Computed values

Crystal; Symmetry; System; Theory; Remark; Result
CrO + Br⁺ + 2e⁻ channel in the electron ionization of gas-phase CrOBr; -; -; ωB97M-V//ωB97X-D3(BJ); not checked against measurements; thermochemical threshold E_th(0 K) 15.36 eV
near-interfacial C DB (three back bonds to Si) with added F in model 3 of a stack of SiO2 on {0001}-oriented 4H-SiC; -; 0.9 Å into the 4H-SiC from interface 2, the C face, (000-1), of 4H-SiC against SiO2; HISS; "one site in one model; the site was built around H, so may be tight; a lower structure may be missing; a nearby site is lower; a lower state of another sort isn't counted; includes a wider rearrangement of the stack; not checked against measurements"; binding energy relative to an isolated F atom with the Fermi level at the conduction band minimum of 4H-SiC (positive = bound) 2.81 eV
bixbyite In2O3; Ia-3; carbon in an interstitial position (C_{i}), in the growth that favours it most, with chemical potentials relative to the elements of 0 eV for C; r²SCAN with HSE06 band edges; "a lower state may be missing; not checked against measurements"; formation energy in the +2 charge state with the Fermi level at the valence band maximum -1.35 eV
amorphous SiO2 surface with an OH density of 4.1 nm⁻²; -; "dicarbonyl(cyclopentadienyl)(ethyl)ruthenium adsorbed on a full inhibitor layer of (dimethylamino)trimethylsilane (bound by SiMe3(NMe2) + H* → SiC3H9* + C2H7N; 2.8 per nm²), less one molecule per cell,, 1.45 nm² cell"; optB88-vdW//r²SCAN+rVV10; "not checked against measurements; one patch of a glass that a learned potential made; the slab has a lower form"; adsorption energy of the intact molecule, negative when bound -0.95 eV
a free-standing (111) film of 5 cation layers cut from cubic P-43m HfO2; -; at -4.5% biaxial strain, bare, held to its symmetry; r²SCAN+rVV10; not checked against measurements; "in-plane stress σ along the 6.84 Å cell vector (bulk reference at the same strain, + tensile, − compressive) -9.98 GPa; in-plane stress perpendicular to the 6.84 Å cell edge in the bulk crystal at the same strain (tensile positive) -10.01 GPa; magnitude of the in-plane shear stress along the 6.84 Å cell edge in the bulk crystal at the same strain 0.03 GPa"
a-InGaZnO4 (cooling rate 3 K/ps); -; "O atom (bonded to 1 In, 1 Ga and 1 Zn; 2.63 Å from the defect) at an O vacancy holding one H (charge +1; as H on metal; the missing O was bonded to 1 In, 1 Ga and 2 Zn; nearest metals Ga at 1.9 Å, Zn at 2.1 Å, Zn at 2.5 Å, In at 2.6 Å and Ga at 3.5 Å)"; r²SCAN; "such values missed their lab check; a learned potential made the glass"; "C_Q (e²qQ/h) of ¹⁷O 6.20 MHz; EFG tensor asymmetry 0.30"
gas-phase reaction RuO4 + Si(OH)2(OSiH3)2 → RuO3(OSi(OH)(OSiH3)2)(OH); -; "second reactant: a molecular model of a geminal silanol; surface modeled: silica"; transition-state theory with Eckart tunneling on r²SCAN-D4//ωB97X-D3(BJ); not checked against measurements; "log10 of the bimolecular rate constant in cm³/(molecule·s) at 100 °C (high-pressure limit) -28.5; log10 of the bimolecular rate constant in cm³/(molecule·s) at 200 °C (high-pressure limit) -25.7; log10 of the bimolecular rate constant in cm³/(molecule·s) at 300 °C (high-pressure limit) -23.8; log10 of the bimolecular rate constant in cm³/(molecule·s) at 400 °C (high-pressure limit) -22.5"
tetragonal (P42/nmc) Hf0.5Zr0.5O2 with B on 12.5% of the cation sites and compensating vacancies on 3.12% of the O sites; -; stress-free, one quasi-random Hf14Zr14B4O62 cell; r²SCAN+rVV10; the tetragonal cell is distorted, and is tetragonal only on average; "effective coordination number of boron 3.4; mean bond length around B 1.466 Å; effective coordination number of hafnium 6.0; mean bond length around Hf 2.106 Å; effective coordination number of zirconium 6.1; mean bond length around Zr 2.114 Å"
TiN(100) (clean surface); -; "reaction [C4H10N]* + Ru(tmm)(CO)3 → [C4H10N]Ru(tmm)(CO)2* + CO (Ru(tmm)(CO)3 = tricarbonyl(trimethylenemethane)ruthenium) at a full inhibitor layer of butylamine (bound by BuNH2 → C4H10N* + ½ H2; 5.6 per nm²), 1.78 nm² cell, gas at 10 Pa"; transition-state theory on r²SCAN+rVV10; "not checked against measurements; from a constrained structure, not a true saddle; with estimated vibrations"; log10 of the fraction of impinging molecules that react at 250 °C -39.0
(111)-oriented SrF2 surface; -; reaction Sr* + 2 F* + 2 Sn(acac)2(g) → Sr vacancy + Sr(acac)2(g) + 2 SnF(acac)(g) at a top Sr atom (originally bonded to 7 F), 1.29 nm² cell; rev-vdW-DF2//r²SCAN+rVV10; r2SCAN+rVV10 missed its lab check on which materials etch; energy of the overall reaction per atom removed 4.87 eV
amorphous Ru65O35; -; melt-quenched, atoms at rest; LDA + Kubo-Greenwood on PBEsol geometries; "the same calculation in r2SCAN missed its lab check on glasses; not fully relaxed; a learned potential made the glass"; residual electrical resistivity ρ_res 160 micro-ohm cm
diamond cubic Si; Fd-3m; In on Si's site next to interstitial Fe, charge 0, spin 3/2, about C2v symmetry; PBEsol on HSE06 geometries; -; "spin population summed over all Fe atoms 2.18 electrons; spin population summed over all In atoms 0.08 electrons; spin population summed over all Si atoms 0.74 electrons"
bare monoclinic ZrO2(-111); -; reaction Zr* + TaF5(g) → [1 Ta in Zr's place, with 1 F adsorbed]* + ZrF4(g) at a top Zr atom (originally bonded to 6 O), 1.33 nm² cell; rev-vdW-DF2//r²SCAN+rVV10; not checked against measurements; reaction energy ΔE of the surface conversion -0.69 eV
Cu–In pair (neutral atoms, isolated); -; lowest electronic state found, head-on collision, by centre-of-mass energy; scalar-relativistic r²SCAN; not checked against measurements; "closest-approach distance at 1 eV 1.859 Å; closest-approach distance at 3 eV 1.762 Å; closest-approach distance at 10 eV 1.579 Å; closest-approach distance at 30 eV 1.357 Å; closest-approach distance at 100 eV 1.100 Å; closest-approach distance at 300 eV 0.860 Å"
the reaction AlH2I* → AlHI* + H* on Al/Ir-terminated IrAl(110); -; -; rev-vdW-DF2; "this method puts whole depositions too far uphill; a bond is so stretched that an adsorbate may be little more than its pieces"; ΔE of reaction with adsorbates at infinite separation -0.26 eV
RuAl; Pm-3m; under a constant hydrostatic pressure of 4 GPa, in tension along [111], other stresses relaxed, stress and strain counted from the hydrostatic state; r²SCAN; "not checked against measurements; run without spin, though a magnetic state lies lower at the highest stress; in r2SCAN an instability sets in before the peak"; "ideal tensile strength (first maximum of the true stress) 26.6 GPa; ε_eng at peak tensile stress 17.5 %"
protonolysis reaction NiCl2(g) + HCOOH(g) → Ni(HCOO)Cl(g) + HCl(g); -; -; r²SCAN-D4//ωB97X-D3(BJ); the same calculation in ωB97M-V missed its lab check on transition metals' reaction enthalpies; Δ_rH(298 K) 6.9 kJ/mol
CH2CHCCH adsorbed on Al/Co-terminated CoAl(110); -; -; detailed balance with unit sticking on rev-vdW-DF2; this method missed its lab check on binding energies; "log₁₀ of the desorption rate coefficient in s⁻¹ at 200 °C -13.9; log₁₀ of the desorption rate coefficient in s⁻¹ at 300 °C -8.0; log₁₀ of the desorption rate coefficient in s⁻¹ at 400 °C -4.0"
formation of InBrCl2(H2O) and SbH3 from HBr and InCl2(SbH2)(H2O) in aqueous solution; -; undissociated molecules at 1 mol/L in pure water, no explicit solvent; ωB97M-V/SMD//B3LYP-D4; checked against only a few measurements; "reaction free energy at 25 °C -29.2 kJ/mol; electronic reaction energy -27.4 kJ/mol"
alpha-Al2O3; R-3c; In on Al's site, charge +1, spin 1/2, about C1 symmetry, nucleus: In with 6 O at 1.99 to 2.37 Å, part of the defect, 2.37 Å from the atom with the most spin; PBEsol on HSE06 geometries; -; "NQCC of ¹¹⁵In 199 MHz; site spin magnetisation (Voronoi-cell integration) 0.009 electrons"
gaseous CoCp; -; name: (cyclopentadienyl)cobalt; binary-encounter-Bethe (BEB) theory on Hartree-Fock orbitals with an ωB97M-V threshold; "not checked against measurements; Hartree-Fock's electronic state may differ from DFT's"; "total EI cross section (50 eV) 13.4 Å²; total EI cross section (70 eV) 14.4 Å²; total EI cross section (100 eV) 14.3 Å²; total EI cross section (200 eV) 12.0 Å²; total EI cross section (500 eV) 7.44 Å²; total EI cross section (1000 eV) 4.64 Å²"
Kr–Ag pair (neutral atoms, isolated); -; lowest electronic state found, relative to the separate atoms; scalar-relativistic MP2; not checked against measurements; "potential energy of interaction with the atoms 1.8 Å apart 6.688 eV; potential energy of interaction with the atoms 2 Å apart 3.002 eV; potential energy of interaction with the atoms 2.2 Å apart 1.395 eV; potential energy of interaction with the atoms 2.4 Å apart 0.674 eV; potential energy of interaction with the atoms 2.6 Å apart 0.334 eV; potential energy of interaction with the atoms 2.8 Å apart 0.165 eV"
the aqueous cleavage of the Si-O bond of Si(OH)3-OPO(OH)2 (a cluster model of phosphosilicate glass) by water; -; 3 further explicit waters, in pure water, associative path; LC-ωPBE-D3(BJ)/SMD//B3LYP-D4; "this method missed its lab check; the change with temperature is unreliable"; "log10 of the per-bond transition state theory rate in s⁻¹ at 80 °C in pure H2O 6.2; log10 of the per-bond transition state theory rate in s⁻¹ at 160 °C in pure H2O 6.7"
reaction Ti(CH3CH(CH2)CH3)Br3* → Ti(CH3C(CH2)CH3)Br3* + H* on Al-terminated γ-TiAl(110); -; -; RPBE//rev-vdW-DF2; this method puts whole depositions too far uphill; ΔE of reaction with adsorbates at infinite separation 0.44 eV